Computed values

tellurium(IV) oxide (110) [Ima2] (O-terminated, with Te beneath, from the bulk band edges) was studied in HSE06, where its electron affinity equals 2.98 eV. Ba6Pt2P [C2/m] was studied in r²SCAN+rVV10, where its layer spacing in the crystal equals 7.62 Å and its shortest contact between layers equals 4.98 Å. Al on the Hf site paired with La on the Hf site in hafnium zirconate [Pc] (an ordered alloy) was studied in r2SCAN, where its binding energy (positive if they attract) (Al_Hf(-1) + La_Hf(-1) → Al_Hf–La_Hf(-2)) equals 0.21 eV. The (110) surface of cubic YOF [F-43m] (ending in half a plane of YOF over YOF) was studied in r2SCAN, where its surface energy equals 1.01 J/m². Within HSE06, Ge on the Zr site paired with a Zr monovacancy in monoclinic zirconium(IV) oxide [P2_1/c] (remark: the host may rearrange around Ge_Zr–v_Zr(-2)) is found to have a net spin moment (charge -2) of 0 μB. Within r2SCAN, ErZn12 (110) [I4/mmm] (terminated by a half layer of Zn, with 2 Zn and 2 Zn beneath) is found to have an outer atoms move out from slab middle (Zn) of -0.04 Å. Mg4TiN4 (-221) [P-1] (Mg4TiN4-terminated, with Mg4TiN4 beneath) was studied in r2SCAN, where its filled surface states above valence top equals 0.24 eV, its empty surface states below conduction bottom equals 0.74 eV and its tensile surface stress averaged over directions equals -0.5 N/m. Within r2SCAN, Sr4Ca3Mg (001) [P4/mmm] (Sr-terminated, with Mg beneath) is found to have a work function of 2.79 eV. Within r2SCAN, a random alloy of Sr4Hf1.143Ti1.857O10 [I4/mmm] is found to have a volume of 13.3 Å³ per atom. Within r²SCAN with HSE06 band edges, Cl on the O site in caesium nitrite [P3_121] (in equilibrium with the phases into which the crystal would decompose) (remark: further charges may be stable) is found to have a formation energy with Fermi level at valence band top (charge +1) of 2.27 eV and a formation energy with Fermi level at valence band top (charge 0) of 3.07 eV. Within r²SCAN+rVV10 with HSE06 band edges, S vacancy in MgHg4S5 [I-4m2] (site 2c at 0 0.5 0.25) (remark: further charges may be stable) is found to have a transition level above valence band (+2/0) of 0.71 eV and a transition level below conduction band (+2/0) of 0.25 eV. S on F's site in C22H8F8 [P-1] (site 2i at 0.49 0.99 0.35) was studied in HSE06, where its transition level above valence band (0/-1) equals 1.80 eV and its transition level below conduction band (0/-1) equals 1.63 eV. O vacancy (V_{O}) diffusion in Ba2Al6O11 [Pnnm] (ion charge: -2, path: the easiest) was studied in HSE06 on a learned potential's paths, where its migration barrier equals 1.42 eV. The (001) surface of Tb3Al2 [P42/mnm] (ending in Al over Tb and, on the other side, ending in 2 Tb over Al) was studied in r2SCAN, where its mean surface energy equals 1.18 J/m² and its mean tensile surface stress averaged over directions equals 1.0 N/m. clinopyroxene SrCoGe2O6 (010) (terminated by 2 O, with Sr beneath) was studied in r²SCAN+U, where its outer atoms move out from slab middle (O) equals 0.01 Å. Within HSE06, C on the O site in terbium(III) phosphate [I4_1/amd] (remark: further charges may be stable; 4f levels left out) is found to have a transition level above valence band (+4/+2) of 1.44 eV, a transition level below conduction band (+4/+2) of 6.44 eV, a transition level above valence band (+2/+1) of 1.90 eV, a transition level below conduction band (+2/+1) of 5.98 eV, a transition level above valence band (+1/0) of 2.49 eV and a transition level below conduction band (+1/0) of 5.39 eV.